Calculated properties

| Formula | Symmetry | Functional | Remark | Result |
|---|---|---|---|---|
| MgGe2O5 | Cmcm | SevenNet-l3i5 (machine-learned potential) | - | G_Hill 72.95 GPa; Hill-averaged Young's modulus 189.8 GPa; Poisson's ratio from the Hill-averaged bulk and shear moduli 0.301; polycrystalline longitudinal sound velocity 7.395 km s⁻¹; transverse wave speed cT in a polycrystalline solid 3.947 km s⁻¹; Debye temperature from elastic constants 589.1 K |
| BaMgAlSn2 | I-4m2 | SevenNet-0 (machine-learned potential) | - | G_Hill 7.90 GPa; Hill-averaged Young's modulus 21.76 GPa; second-order elastic constant C11 53.64 GPa; second-order elastic constant C12 23.48 GPa; second-order elastic constant C13 28.33 GPa; second-order elastic constant C33 26.93 GPa |
| In3Ga2P5 | I-4m2 | PET-OMAD-S (machine-learned potential) | - | G_Hill 34.34 GPa; Hill-averaged Young's modulus 88.44 GPa; second-order elastic constant C11 123.6 GPa; second-order elastic constant C12 29.99 GPa; second-order elastic constant C13 53.87 GPa; second-order elastic constant C33 102.8 GPa |
| BaZnInGa2 | Imm2 | MACE-MPA-0 (machine-learned potential) | - | G_Hill 25.50 GPa; Hill-averaged Young's modulus 63.43 GPa; Poisson's ratio from the Hill-averaged bulk and shear moduli 0.244; polycrystalline longitudinal sound velocity 3.489 km s⁻¹; transverse wave speed cT in a polycrystalline solid 2.031 km s⁻¹; Debye temperature from elastic constants 230.8 K |
| Mg4NiZn3 | P4/mmm | SevenNet-l3i5 (machine-learned potential) | doubtful: it relaxed to a cell whose proportions differ from the given one's by over 8% | G_Hill 11.82 GPa; Hill-averaged Young's modulus 33.13 GPa; second-order elastic constant C11 72.64 GPa; second-order elastic constant C12 55.34 GPa; second-order elastic constant C13 55.23 GPa; second-order elastic constant C33 53.79 GPa |
| Sc2TiSnO7 | Cm | MACE-MPA-0 (machine-learned potential) | - | G_Hill 45.05 GPa; Hill-averaged Young's modulus 120.5 GPa; Poisson's ratio from the Hill-averaged bulk and shear moduli 0.338; polycrystalline longitudinal sound velocity 6.840 km s⁻¹; transverse wave speed cT in a polycrystalline solid 3.385 km s⁻¹; Debye temperature from elastic constants 467.7 K |
| SrCoO6Br | P312 | PET-OMat-S (machine-learned potential) | - | G_Hill 50.88 GPa; Hill-averaged Young's modulus 131.4 GPa; second-order elastic constant C11 222.4 GPa; second-order elastic constant C12 89.24 GPa; second-order elastic constant C13 53.11 GPa; second-order elastic constant C33 142.1 GPa |
| BaCaCuAg | Amm2 | PET-OMAD-S (machine-learned potential) | - | G_Hill 13.14 GPa; Hill-averaged Young's modulus 34.31 GPa; Poisson's ratio from the Hill-averaged bulk and shear moduli 0.305; polycrystalline longitudinal sound velocity 3.028 km s⁻¹; transverse wave speed cT in a polycrystalline solid 1.602 km s⁻¹; Debye temperature from elastic constants 175.0 K |
| TaNbGe2Si2 | C2/m | MACE-MPA-0 (machine-learned potential) | - | G_Hill 104.3 GPa; Hill-averaged Young's modulus 259.8 GPa; Poisson's ratio from the Hill-averaged bulk and shear moduli 0.246; polycrystalline longitudinal sound velocity 6.054 km s⁻¹; transverse wave speed cT in a polycrystalline solid 3.515 km s⁻¹; Debye temperature from elastic constants 464.9 K |
| La3O4I | P4/mmm | PET-MAD-S 1.6 (machine-learned potential) | - | G_Hill 35.32 GPa; Hill-averaged Young's modulus 89.71 GPa; second-order elastic constant C11 133.3 GPa; second-order elastic constant C12 50.67 GPa; second-order elastic constant C13 29.25 GPa; second-order elastic constant C33 107.7 GPa |
| Ga2AlSbAs2 | Cm | PET-OMAD-S (machine-learned potential) | - | G_Hill 35.13 GPa; Hill-averaged Young's modulus 87.96 GPa; Poisson's ratio from the Hill-averaged bulk and shear moduli 0.252; empirical-model Hv 5.305 GPa; polycrystalline longitudinal sound velocity 4.637 km s⁻¹; transverse wave speed cT in a polycrystalline solid 2.671 km s⁻¹ |
| CaGeSe2 | Pm | MACE-MPA-0 (machine-learned potential) | - | G_Hill 18.91 GPa; Hill-averaged Young's modulus 48.86 GPa; Poisson's ratio from the Hill-averaged bulk and shear moduli 0.292; polycrystalline longitudinal sound velocity 3.837 km s⁻¹; transverse wave speed cT in a polycrystalline solid 2.081 km s⁻¹; Debye temperature from elastic constants 234.2 K |
| NaLiS | F-43m | PET-MAD-S 1.6+D3(BJ) (machine-learned potential) | - | G_Hill 16.39 GPa; Hill-averaged Young's modulus 42.80 GPa; second-order elastic constant C11 70.91 GPa; second-order elastic constant C12 19.61 GPa; second-order elastic constant C44 12.05 GPa; Poisson's ratio from the Hill-averaged bulk and shear moduli 0.306 |
| Ta5Mn | P4/mmm | SevenNet-l3i5 (machine-learned potential) | - | G_Hill 35.90 GPa; Hill-averaged Young's modulus 102.0 GPa; second-order elastic constant C11 275.6 GPa; second-order elastic constant C12 185.7 GPa; second-order elastic constant C13 187.3 GPa; second-order elastic constant C33 257.0 GPa |
| LaGaF6 | R-3 | SevenNet-l3i5 (machine-learned potential) | doubtful | G_Hill 28.89 GPa; Hill-averaged Young's modulus 77.77 GPa; second-order elastic constant C11 123.7 GPa; second-order elastic constant C12 52.18 GPa; second-order elastic constant C13 76.84 GPa; second-order elastic constant C33 99.10 GPa |
| ScAgSe2 | P2/m | PET-OMat-S (machine-learned potential) | - | G_Hill 17.22 GPa; Hill-averaged Young's modulus 46.37 GPa; Poisson's ratio from the Hill-averaged bulk and shear moduli 0.346; polycrystalline longitudinal sound velocity 3.713 km s⁻¹; transverse wave speed cT in a polycrystalline solid 1.800 km s⁻¹; Debye temperature from elastic constants 208.0 K |